Simulation summary

| crystal | symmetry | system | theory | remark | substitution energy E_sub [eV] |
|---|---|---|---|---|---|
| HfSnS2Se2 | C2 | P substituting for S (3-fold site), 1 in 8 | PBEsol | - | 1.7 |
| chalcopyrite-type CuPN2 | - | point defect Hf_Cu, 1 in 10 | PBEsol | - | 2.6 |
| Ru12Zr2Si7 | P-6, No. 174 | point defect Hf_Zr (18-fold site), 1 in 4 | r²SCAN+SOC | doubtful: it includes the strain energy of another functional's geometry | 0.3 |
| Al4PAs3 | I-42m, No. 121 | point defect Sb_P, 1 in 5 | r²SCAN+rVV10 | - | 1.3 |